* Cs2Sn2O3 (space group #166): LDA density 5.43 g/cm3 [experimental value: Cs2Sn2O3 (orthorhombic, Pnma): density 4.84 g/cm³]
* Mg4AlB (space group #191): PBE formation energy from the elements 0.34 eV atom⁻¹
* Be2(BO3)F (space group R32): r2SCAN density 2.24 g/cm3, signed distance to the hull of all other phases (positive above) -61 meV per atom, cohesive energy Ec 6.32 eV atom⁻¹
* AgTaS3 (space group #63): r2SCAN total magnetic moment per atom 0.00 μB/atom